r²SCAN run on WRuB (tungsten ruthenium boride) [Pnma] finished: ρλ along the worst axis = 28.6 ×10⁻¹⁶ Ω m²
r²SCAN run on intermetallic Sc2HfZn3 [P-3m1] finished: N(E_F) = 0.69 per eV per atom
r²SCAN run on intermetallic Mg2Zn6Ga [P-3m1] finished: N(E_F) = 0.21 per eV per atom
r²SCAN run on intermetallic Sc2RhSn6 [Cmmm] finished: N(E_F) = 0.48 per eV per atom
r2SCAN+rVV10 run on K2Ge3As3 [Pnnm] finished: shortest Ge–As distance = 2.43 angstrom, shortest K–As distance = 3.31 angstrom
r²SCAN run on MnGaAm3S7 (manganese gallium americium sulfide) [P6_3] finished: average Mn Bader charge = 1.24 e, average Ga Bader charge = 1.31 e, average Am Bader charge = 1.77 e, average S Bader charge = -1.12 e
r²SCAN run on Fe2Ru3Ir7 [Fmmm] finished: average Fe Bader charge = 0.79 e, average Ru Bader charge = 0.21 e, average Ir Bader charge = -0.32 e
r²SCAN run on LiTlRhF6 (lithium thallium rhodium fluoride) [Cmm2] finished: hull distance = 81 meV per atom, cohesive energy = 3.72 eV/atom, ρ = 5.56 g/cm³, DFT+SOC formation energy = -2.105 eV/atom
r²SCAN run on intermetallic MgRhAuZn [Pmmm] finished: atomic volume = 15.0 Å³ per atom
r²SCAN run on intermetallic Zr2TiGa [P4/mmm] finished: N(E_F) = 0.43 per eV per atom
r²SCAN run on RbRu(SO4)2 [C2/m] finished: formation energy = -1.50 eV/atom
r2SCAN+rVV10 run on SbAs3Te6 [P2_1/m] finished: B/G ratio = 2.84, longitudinal sound velocity = 2.48 km/s, transverse speed of sound = 1.21 km/s, v_m = 1.36 km/s, Debye temperature θ_D = 129 K, κ_min = 0.28 W m⁻¹ K⁻¹
r²SCAN run on Cs2SrPuO6 [Fm-3m] finished: density-of-states mass of conduction electrons = 47 m_0, effective conduction band density of states (300 K) = 8e+21 cm^-3, energy distance from the lowest conduction band to the next = 1.04 eV, m_h* = 12 m_0, DOS effective mass m*_DOS (holes) = 27 m_0, N_V (300 K) = 3.5e+21 cm^-3
r²SCAN run on NdAl3(BO3)4 [C2/c] finished: elastic constant C46 = 11.3 GPa
GW (G0W0 from r2SCAN) run on SrNb4O11 (strontium niobium oxide) [P6_322] finished: computed E_g (direct) = 4.43 eV, quasiparticle weight at the valence band maximum = 0.75, quasiparticle residue at the bottom of the conduction band = 0.78, computed SOC-corrected band gap = 4.23 eV, computed direct band gap with SOC = 4.39 eV
r²SCAN run on intermetallic Mg8PtAu2 [C2/m] finished: shortest Mg–Pt distance = 2.66 angstrom, shortest Mg–Au distance = 2.74 angstrom
r²SCAN run on Sc2FeIr5B2 (scandium iron iridium boride) [P4/mbm], 193Ir Mössbauer spectrum finished: site-averaged isomer shift δ_IS (rel. to Ir metal) = 0.12 mm/s
r²SCAN run on GdIrH6 [R-3m] finished: formation energy = -0.53 eV/atom
r²SCAN run on Co2Ni3 [R-3m] finished: bulk modulus B = 222 GPa
r²SCAN run on AgAu [Pmma] finished: CIELAB lightness L* = 92, a* = -3, CIELAB b* = 28, metric chroma C*_ab = 29
r2SCAN+rVV10 shifted to the HSE06 gap run on HgGa2Se3S [P1] finished: refractive index n (λ → ∞) = 2.66, ion-clamped dielectric constant = 7.06, real part of the complex refractive index at 589 nm = 3.00, birefringence Δn at long wavelengths = 0.066, birefringence at 589 nm = 0.193, direct absorption edge (α = 1 μm⁻¹) = 2.11 eV
r2SCAN+U run on PbZnMnF6 (lead zinc manganese fluoride) [P-31c] finished: formation energy = -2.69 eV/atom
r²SCAN run on HgB4O7 [Pmn2_1] finished: shear elastic modulus = 89.0 GPa, elastic modulus (E) = 221 GPa, Poisson's coefficient ν = 0.24, ρ = 6.01 g/cm³, bulk modulus of elasticity = 143 GPa, Ranganathan–Ostoja-Starzewski anisotropy index = 1.1
r²SCAN run on Ti3PdN [Pm-3m] finished: atomic volume = 13.7 Å³ per atom